DFT results

Within r²SCAN+rVV10, perovskite BaTiO3 with 2 Sr for Ba and 2 Hf for Ti in 8 formula units (one quasi-random cell, stress-free, space group Cm) (remark: not checked against measurements) is found to have a mean bond length of Hf of 2.063 Å, a shortest bond of Hf of 2.026 Å, an effective coordination number of Hf of 6, a largest displacement of Hf from its ideal site of 0.06 Å and a largest displacement of O from its ideal site of 0.09 Å.